DFT results

DFT (PBE) gives Hf$_2$ZrMoC$_4$ in C2/m, monoclinic an a-axis length of 10.77 angstrom, a lattice parameter b of 3.241 angstrom, a c-axis lattice parameter of 5.606 angstrom, a crystallographic density D$_x$ of 10.21 g/cc, an average nearest-neighbor distance ⟨d$_{NN}$⟩ of 2.264 angstrom and an interaxial angle β in the conventional cell of 100.0 °.

revPBE predicts that AuIn in R$\bar{3}$m, rhombohedral has a DOS within ~0.2 eV of E$_F$ of 0.358 states/eV per atom and a ⟨v$_F$⟩ of 12.71 10⁵ m/s.

WC predicts that PtNi3GeSi3 in Pm (+1.5% biaxial strain in the (001) plane) has a DOS within ~0.2 eV of E$_F$ of 0.268 states/eV per atom.

DFT (r2SCAN) predicts that HgZnSe$_2$ in P3m1, trigonal (biaxially strained by +0.5% in the (0001) plane) has an a-axis length of 4.190 angstrom, a c-axis lattice parameter of 27.60 angstrom, a crystallographic density D$_x$ of 6.711 g/cc, an average nearest-neighbor distance ⟨d$_{NN}$⟩ of 2.525 angstrom, a smallest first-neighbour distance of zinc of 2.436 angstrom and a maximum first-shell Zn–neighbour separation r$_{max}$ of 2.530 angstrom.